DFT results

With hybrid DFT (HSE06), we obtain for the (100) surface of MgPtIn4 (I4/mcm) (6.9 Å film) (remark: doubtful: it includes the strain energy of another functional's geometry) a surface energy σ of 0.65 J/m2.
With HISS, we obtain for the (010) surface of ordered CdS₀.₂Se₀.₄Te₀.₄ (No. 8) (8.8 Å film) (remark: doubtful: it includes the strain energy of another functional's geometry) a surface energy σ of 0.30 J/m2.
Calculations on the (010) surface of AlNbO4 (P21212) (7.4 Å film) with hybrid DFT (HSE06) yield a surface energy σ of 1.28 J/m2.
Calculations on the (010) surface of Pd4Au7 (P-1) (9.7 Å film) with DFT-PBEsol yield a surface energy σ of 1.46 J/m2.
Calculations on the (010) surface of WPt5 (Cmmm) (17.6 Å film) with DFT-PBEsol yield a surface energy σ of 1.95 J/m2.
With hybrid DFT (HSE06), we obtain for the (100) surface of potassium trisulfide (K₂S₃) (No. 36) (7.2 Å film) a surface energy σ of 0.22 J/m2.
Calculations on the (100) surface of TaPt2Pd (Pmmn) (13.6 Å film) with DFT (r2SCAN) yield a surface energy σ of 2.00 J/m2.
Calculations on the (100) surface of Ta₂Nb intermetallic (No. 139) (9.8 Å film) with vdW-DF-cx (remark: doubtful: it includes the strain energy of another functional's geometry) yield a surface energy σ of 2.94 J/m2.
With r²SCAN+rVV10, we obtain for the (100) surface of Mn₃Co₄Ga intermetallic (No. 139) (9.9 Å film) (remark: doubtful: it includes the strain energy of another functional's geometry) a surface energy σ of 2.55 J/m2.
With MACE-MPA-0 (machine-learned potential), we obtain for the (110) surface of ordered Ba₀.₅Ca₀.₅Au (No. 123) (8.0 Å film) a surface energy σ of 0.40 J/m2.
With hybrid DFT (HSE06), we obtain for the (100) surface of Zr₂Co₂Au intermetallic (No. 127) (10.3 Å film) (remark: doubtful: it includes the strain energy of another functional's geometry) a surface energy σ of 2.06 J/m2.
With HSE03, we obtain for the (001) surface of CaPdAs₂ (calcium palladium arsenide) (No. 63) (6.9 Å film) (remark: doubtful: it includes the strain energy of another functional's geometry) a surface energy σ of 0.54 J/m2.
With r²SCAN+SOC, we obtain for the (010) surface of HfTa₂MoC₄ (hafnium tantalum molybdenum carbide) (No. 12) (7.9 Å film) (remark: doubtful: it includes the strain energy of another functional's geometry) a surface energy σ of 3.32 J/m2.
With DFT-PBEsol, we obtain for the (100) surface of SrLa₄Pt₄ intermetallic (No. 87) (14.3 Å film) a surface energy σ of 0.74 J/m2.
Calculations on the (110) surface of ordered TaW₀.₂Mo₀.₈ (No. 123) (4.5 Å film) with DFT (r2SCAN) yield a surface energy σ of 2.99 J/m2.
Calculations on the (001) surface of WRh₃ intermetallic (No. 59) (4.7 Å film) with DFT-PBEsol yield a surface energy σ of 2.74 J/m2.
With PET-MAD-S 1.6 (machine-learned potential), we obtain for the (101̄0) surface of Rb₂NaRhBr₆ (rubidium sodium rhodium bromide) (No. 164) (12.7 Å film) a surface energy σ of 0.11 J/m2.
Calculations on the (0001) surface of La2Pd6Al (R-3m) (11.6 Å film) with vdW-DF-C09 (remark: doubtful: it includes the strain energy of another functional's geometry) yield a surface energy σ of 1.34 J/m2.
With SevenNet-l3i5 (machine-learned potential), we obtain for the (010) surface of Au₃In₂Bi intermetallic (No. 63) (11.5 Å film) a surface energy σ of 0.41 J/m2.
Calculations on the (100) surface of Hf₄RhPd intermetallic (No. 65) (9.2 Å film) with PET-MAD-S 1.6 (machine-learned potential) yield a surface energy σ of 2.01 J/m2.
With PET-MAD-S 1.6 (machine-learned potential), we obtain for the (010) surface of SrPt₂InSb (strontium platinum indium antimonide) (No. 11) (9.0 Å film) (remark: doubtful: the cells may differ in a second way, such as a distortion that only some of them made, so their differences needn't come from the stated change) a surface energy σ of 0.81 J/m2.
Calculations on the (100) surface of ordered Mg₀.₄Cd₀.₆S₀.₂Te₀.₈ (No. 44) (9.0 Å film) with hybrid DFT (HSE06) yield a surface energy σ of 0.27 J/m2.
Calculations on the (100) surface of La3IrPt2 (C2/m) (13.7 Å film) with DFT-PBEsol yield a surface energy σ of 1.10 J/m2.
Calculations on the (010) surface of Na₂CrF₄ (sodium chromium fluoride) (No. 14) (14.0 Å film) with hybrid DFT (HSE06) yield a surface energy σ of 0.37 J/m2.